{"compound": "monoclinic V₆C₅", "space_group": "C2/m", "system": "neutral nitrogen interstitial, calculated in a cell of 33 atoms", "method": "r2SCAN+rVV10", "N(E) within ~0.4 eV of EF [states/eV per atom]": 0.503}
{"compound": "Y₆SiAs₂Se₃", "space_group": "C2/m", "system": "neutral arsenic vacancy, calculated in a cell of 36 atoms", "method": "HSE06", "N(E) within ~0.4 eV of EF [states/eV per atom]": 0.275}
{"compound": "Sr3MgP", "space_group": "Pm-3m", "system": "Se substituting for P, 1 in 8", "method": "r²SCAN", "N(E) within ~0.4 eV of EF [states/eV per atom]": 0.808}
{"compound": "Ba₂MgZnGe₂", "space_group": "C2/m", "method": "PBEsol", "N(E) within ~0.4 eV of EF [states/eV per atom]": 0.344, "formation energy referenced to the P63/mmc phases of BaZnGe and BaMgGe [meV/atom]": 15.43}
{"compound": "V₆MoWMn₈", "space_group": "Fmmm", "method": "r²SCAN", "N(E) within ~0.4 eV of EF [states/eV per atom]": 0.607, "formation energy referenced to the Pmmm phases of V₃WMn₄ and V₃MoMn₄ [meV/atom]": 0.296}
{"compound": "Ba₁₅YAu₄Ga₄", "space_group": "I4mm", "method": "SOGGA", "N(E) within ~0.4 eV of EF [states/eV per atom]": 0.970}
{"compound": "NiAu₆Cu₅", "space_group": "Immm", "method": "LDA", "N(E) within ~0.4 eV of EF [states/eV per atom]": 0.407}
{"compound": "W₂C", "space_group": "Pbcn", "system": "molybdenum atom occupying a tungsten lattice site, 1/16 substitution", "method": "LDA", "N(E) within ~0.4 eV of EF [states/eV per atom]": 0.490}
{"compound": "orthorhombic CaMoO₃", "system": "tantalum atom occupying a molybdenum lattice site, 1/8 substitution", "method": "HISS", "N(E) within ~0.4 eV of EF [states/eV per atom]": 0.083}
{"compound": "TaNb₂Al", "space_group": "P4/mmm", "method": "PBEsol", "N(E) within ~0.4 eV of EF [states/eV per atom]": 0.696}
{"compound": "HfAuCu₄", "space_group": "F4̄3m", "system": "neutral copper vacancy, calculated in a cell of 24 atoms", "method": "r2SCAN-L", "N(E) within ~0.4 eV of EF [states/eV per atom]": 0.413}
{"compound": "TiVS3", "space_group": "P21/m", "method": "HISS", "remark": "doubtful: the cells may be in different spin or electronic states, so their differences needn't come from the stated change", "N(E) within ~0.4 eV of EF [states/eV per atom]": 0.386}
{"compound": "Mg₂FeGa₃", "space_group": "P6₃/mmc", "system": "neutral hydrogen interstitial, calculated in a cell of 36 atoms", "method": "r2SCAN+rVV10", "N(E) within ~0.4 eV of EF [states/eV per atom]": 0.349, "near-EF spin polarization [%]": -32.53, "total spin moment per cell [μ_B]": 11.02, "highest spin magnetic moment among all atomic sites [μ_B]": 2.299}
{"compound": "ScVSb", "space_group": "Pnma", "method": "optB88-vdW", "N(E) within ~0.4 eV of EF [states/eV per atom]": 0.716}
{"compound": "YZr₂N₃", "space_group": "I4/mmm", "system": "carbon atom occupying a nitrogen lattice site (next to 1 Y and 5 Zr), 1/15 substitution", "method": "PBEsol", "N(E) within ~0.4 eV of EF [states/eV per atom]": 0.245}
{"compound": "V₄AlSe₈", "space_group": "F4̄3m", "system": "neutral native selenium interstitial, calculated in a cell of 26 atoms", "method": "HSE06", "N(E) within ~0.4 eV of EF [states/eV per atom]": 0.018, "total spin moment per cell [μ_B]": 12, "highest spin magnetic moment among all atomic sites [μ_B]": 1.948}